Crystal; System; Theory; Remark; Segregation energy relative to a substitutional site in bulk Mo (negative = favorable segregation) [eV]
Ti at the coincidence interface of Mo(110) with β-Si3N4(0001); substituting for Mo 1.1 Å from the interface plane, one solute atom per 1.05 nm², matched at 15:2 surface cells, rotated by 19.5°, Si3N4 strained by 3.6% and 1.5%; DFT (r2SCAN); "not checked against measurements; an idealized interface, with no sites tried inside the Si3N4"; -0.32